We ran r2SCAN meta-GGA on Ni<sub>5</sub>B<sub>3</sub> in Fmmm and found that its a is 7.291 Å, its cell parameter along the b axis is 7.293 Å and its cell parameter along the c axis is 10.15 Å. When the point defect Cu<sub>Cd</sub> in CdNaSb in P4/nmm (1 in 8) is calculated with r2SCAN meta-GGA, the a is 4.569 Å, the cell parameter along the c axis is 7.692 Å, the mean dopant-site bond length (CN = 12) is 3.162 Å and the volume change per atom is -2.995 %. When TiZrC<sub>2</sub> in R-3m is calculated with r2SCAN meta-GGA, the a is 3.209 Å, the cell parameter along the c axis is 15.63 Å, the theoretical density is 5.828 g/cm3, the nearest-neighbor distance averaged over all atoms is 2.242 Å and the minimum nearest-neighbour distance is 2.219 Å. When the point defect Pb<sub>Li</sub> in NbSc<sub>2</sub>LiO<sub>6</sub> in R3 (1 in 4) is calculated with HSE06 hybrid DFT, the a is 5.354 Å, the cell parameter along the c axis is 14.55 Å, the mean dopant-site bond length (CN = 3) is 2.322 Å and the volume change per atom is 4.130 %. When ScY<sub>3</sub>O<sub>6</sub> in R-3 is calculated with r2SCAN meta-GGA, the a is 9.444 Å and the cell parameter along the c axis is 10.96 Å. We ran HSE06 hybrid DFT on the point defect C<sub>N</sub> (next to 2 Ge and 1 Hf) in HfGeN<sub>2</sub>O in Cm (1 in 14) and found that its a is 3.244 Å, its cell parameter along the b axis is 5.409 Å, its cell parameter along the c axis is 5.914 Å, its mean dopant-site bond length (CN = 3) is 2.050 Å and its volume change per atom is 0.964 %. We ran HSE06 hybrid DFT on the point defect As<sub>P</sub> (site 2 of 2) in Mg<sub>2</sub>NaRbP<sub>2</sub> in P4mm (12.5% As) and found that its a is 4.385 Å, its cell parameter along the c axis is 7.930 Å, its mean dopant-site bond length (CN = 4) is 2.668 Å and its volume change per atom is 0.687 %. We ran r2SCAN meta-GGA on Sb substituting for Sn in Ba2Ga3Sn in Pmm2 (1 in 4) and found that its a is 4.499 Å, its cell parameter along the b axis is 5.172 Å, its cell parameter along the c axis is 7.822 Å, its mean dopant-site bond length (CN = 3) is 2.763 Å and its volume change per atom is -0.160 %. When Sn<sub>2</sub>Si<sub>5</sub>C<sub>6</sub>Ge in R3m is calculated with r2SCAN meta-GGA, the a is 3.298 Å and the cell parameter along the c axis is 58.59 Å. We ran DFT (PBEsol) on the point defect Mn<sub>Co</sub> in CoGd<sub>2</sub>BaO<sub>5</sub> in Immm (1 in 4) and found that its a is 3.705 Å, its cell parameter along the b axis is 5.778 Å, its cell parameter along the c axis is 11.50 Å, its mean dopant-site bond length (CN = 2) is 1.825 Å and its volume change per atom is 0.656 %. We ran r2SCAN meta-GGA on GaNiCoHf in F-43m and found that its a is 6.043 Å. We ran DFT (PBEsol) on TbNaSe<sub>2</sub> in R-3m and found that its a is 4.108 Å, its cell parameter along the c axis is 20.62 Å, its theoretical density is 5.619 g/cm3, its nearest-neighbor distance averaged over all atoms is 2.892 Å and its minimum nearest-neighbour distance is 2.853 Å. As measured, it has a = 4.142, c = 20.8 Å (α-NaFeO2 type, hexagonal axes). We ran DFT (PBEsol) on the point defect Cd<sub>Mg</sub> in In<sub>2</sub>Mg in C2/c (1 in 8) and found that its a is 6.421 Å, its cell parameter along the b axis is 6.411 Å, its cell parameter along the c axis is 14.09 Å, its mean dopant-site bond length (CN = 12) is 3.214 Å and its volume change per atom is 0.229 %. We ran r2SCAN meta-GGA on Pb<sub>8</sub>S<sub>5</sub>Se<sub>3</sub> in Pm and found that its a is 7.408 Å, its cell parameter along the b axis is 4.278 Å and its cell parameter along the c axis is 14.19 Å. When Pt substituting for Ni (12-fold site) in Ni4GeSi in P4mm (1 in 16) is calculated with r2SCAN meta-GGA, the a is 3.489 Å, the cell parameter along the c axis is 5.920 Å, the mean dopant-site bond length (CN = 12) is 2.582 Å and the volume change per atom is 2.878 %. When Al<sub>2</sub>Ga<sub>2</sub>AsSb<sub>3</sub> in Cm is calculated with HSE06 hybrid DFT, the a is 14.15 Å, the cell parameter along the b axis is 4.268 Å, the cell parameter along the c axis is 7.392 Å, the theoretical density is 4.788 g/cm3, the nearest-neighbor distance averaged over all atoms is 2.563 Å and the ∠(a, c) of the conventional cell is 100.1 degrees.